[AM05] Na2Mn2PAs in P4mm, spins ferromagnetic (remark: doubtful: it includes the strain energy of another functional's geometry): E_f = -0.33 eV/atom